First-principles data

formula & symmetry & case & method & μ(Na) [Bohr magnetons] & relaxation volume ΔV$_{rel}$ [Å³] & closest Na-Al contact [Å] & closest Na-V contact [Å] \\
\hline
V2AlC & P63/mmc & interstitial Na & r2SCAN meta-GGA & 0 & 19.4 & 2.19 & 2.48 \\